DFT results

DFT (r2SCAN) predicts that Ti2IrO5 [C2/m] has a lattice constant a of 9.803 Å, a lattice constant b of 3.954 Å, a lattice constant c of 9.757 Å, a density of 6.462 g/cm³, a mean distance to the nearest neighbour of 1.951 Å and a β of the conventional cell of 90.37 °.
DFT-PBEsol gives TiCoPtCu [Pmmm] a lattice constant a of 3.513 Å, a lattice constant b of 3.711 Å and a lattice constant c of 3.896 Å.
DFT (r2SCAN) gives SrNiAl2 [R3m] a lattice constant a of 4.247 Å and a lattice constant c of 17.04 Å.
DFT-PBEsol predicts that AgRhF4 [C2/c] has a lattice constant a of 7.237 Å, a lattice constant b of 11.33 Å and a lattice constant c of 5.338 Å.
DFT (r2SCAN) predicts that BeAg2SiSe4 [I-4] has a lattice constant a of 5.907 Å and a lattice constant c of 10.24 Å.
DFT-PBEsol predicts that KPrS2 [R-3m] has a lattice constant a of 4.138 Å, a lattice constant c of 21.68 Å, a density of 3.782 g/cm³, a mean distance to the nearest neighbour of 2.910 Å and a shortest distance between two atoms of 2.814 Å. Experiment gives it a = 4.185, c = 21.75 Å (α-NaFeO2 type, X-ray diffraction).
DFT (r2SCAN) gives a S-for-As substitution in InAl3AsSb3 [P1] (1 in every 4 substituted) a lattice constant a of 4.383 Å, a lattice constant b of 7.472 Å, a lattice constant c of 7.508 Å, a mean distance from the doped site to its 4 nearest neighbours of 2.542 Å and a change in volume per atom of -0.064 %.
DFT (r2SCAN) predicts that Ru3RhPt2 [P3m1] has a lattice constant a of 2.718 Å and a lattice constant c of 13.30 Å.